At the HSE06 level, beryllium replacing aluminum in sapphire (Al2O3) (charge 0, spin 1/2, about C1 symmetry, nucleus: Be with 3 O at 1.59 to 1.61 Å, part of the defect, 2.74 Å from the atom with the most spin) shows a ⁹Be Fermi contact parameter of 0.35 MHz, a ⁹Be anisotropic hyperfine parameter b (A∥ = a + 2b) of -0.43 MHz, a ⁹Be quadrupole coupling constant of 1.97 MHz, an asymmetry parameter of the electric-field-gradient (EFG) tensor of 0.11, a net unpaired spin inside the atomic Voronoi polyhedron of -0.002 electrons and a p contribution to the site's PAW-sphere spin magnetisation of -0.001 electrons.
At the r²SCAN+rVV10 level, orthorhombic antipolar HfO2 (space group No. 61, Pbca) containing cerium on 12.5% of its cation sites (lattice-matched to the polar phase's (111) plane under -2% biaxial strain, own minimum-energy orientation, cation disorder from a single Hf28Ce4O64 SQS) (remark: not checked against measurements) shows a smallest pseudocubic lattice constant of 5.025 Å, a pseudocubic lattice parameter bpc, with apc ≤ bpc ≤ cpc of 5.077 Å and a longest cell edge in the pseudocubic setting of 5.220 Å.
According to binary-encounter-Bethe (BEB) theory on G0W0 levels//ωB97X-D3(BJ), gaseous Si(OMe)2(OEt) (name: ethoxodimethoxosilicon) (remark: not checked against measurements) has an ionization rate constant Kiz for Maxwellian electrons at Te = 2 eV of 4.6e-16 m³/s, an ionization rate constant Kiz for Maxwellian electrons at Te = 3 eV of 3.6e-15 m³/s, an ionization rate constant Kiz for Maxwellian electrons at Te = 5 eV of 2.4e-14 m³/s and an ionization rate constant Kiz for Maxwellian electrons at Te = 10 eV of 1.3e-13 m³/s.
At the r2SCAN level, an O atom (bonded to 3 In and 1 Ga; to 3 In without the defect; 3.35 Å from the defect) at interstitial H (charge -1; as a hydroxyl; nearest metals In at 2.6 Å, In at 2.6 Å, In at 2.9 Å, In at 3.2 Å and In at 3.5 Å) in In-Ga-O in the amorphous phase (In:Ga at. ratio 3:1) (remark: such values missed their lab check; a learned potential made the glass; metals trap two of the electrons, and in HSE06 such forms are almost never as stable as charge +1) shows a C_Q(¹⁷O) of 3.89 MHz and an EFG tensor asymmetry of 0.79.
According to HSE06 on r²SCAN geometries, an O atom (bonded to 2 In and 1 Ga; 3.79 Å from the defect) at an O vacancy with one H 2.5 Å away (charge -1; as H on metal; the missing O was bonded to 4 In; the metals nearest to the vacant site are In at 1.9 Å, In at 2.0 Å, In at 2.5 Å, In at 2.7 Å and Ga at 3.6 Å) in InGaZnO4 (amorphous, low density, 5.53 g/cm³) (remark: such values missed their lab check; a learned potential made the glass; metals trap two of the electrons, and in HSE06 such forms are almost never as stable as charge +1; includes a lasting rearrangement of the glass) has a C_Q(¹⁷O) of 6.94 MHz.
According to optB88-vdW//rev-vdW-DF2, the reaction Co(EtCp)2* → Co(cyclo[C(CHCH3)CHCHCHCH])(EtCp)* + H* on Si-terminated CoSi2(111) precovered with 2.7 N(CH3)2 per nm² (surface cell area 1.49 nm²) (remark: the same calculation in rev-vdW-DF2 missed its lab check on clean surfaces' barriers) has a transition-state energy relative to the adsorbed reactant of 1.29 eV, an apparent activation energy relative to the gas-phase reactant of -0.36 eV and a difference in gas-referenced transition-state energy between the covered and clean surfaces (covered − clean) of 0.21 eV.
At the harmonic transition-state theory on r²SCAN+rVV10//rev-vdW-DF2 level, the reaction Al(N(CH3)2)3* → Al(N(CH3)2)2* + N(CH3)2* on Al/Sc-terminated Al3Sc(111) precovered with 2.0 acac per nm² (2.03 nm² cell, acac: acetylacetonate) (remark: the same calculation in rev-vdW-DF2 missed its lab check on clean surfaces' barriers; the layer rearranges into a higher form than its reference, and a lower one may exist; may be too fast, as any rise to the separated fragments isn't counted) shows a log10 of the forward rate coefficient in s⁻¹ at 200 °C of 4.9, a log10 of the forward rate coefficient in s⁻¹ at 300 °C of 6.3 and a log10 of the forward rate coefficient in s⁻¹ at 400 °C of 7.3.
At the r²SCAN+rVV10 level, the etch step (*Si)2(*SiH)SiH + H2O2(g) → (*Si)(*SiH)SiH(OH) + *Si(OH) (H2O2 breaking the Si-Si back bond; doped with As; As in place of a subsurface Si, two bonds from the site) on Si(100)-(2×1), with one H on each dimer atom (1.18 nm² cell) (remark: for very heavy doping, and the dopant's effect is uncertain by about 0.1 eV; other bonds change too) shows a product Si–O bond length (shorter of the two newly formed bonds) of 1.68 Å and a r(Si-O), longer new bond, product of 1.82 Å.